Simulation summary

Ca<sub>6</sub>La<sub>3</sub>AlGa<sub>2</sub>N<sub>3</sub> in #12
functional: SG4
remark: doubtful: it includes the strain energy of another functional's geometry
ΔE<sub>mix</sub> vs. P4/mmm Ca<sub>2</sub>LaAlN and P4/mmm Ca<sub>2</sub>LaGaN: 0.387 meV atom⁻¹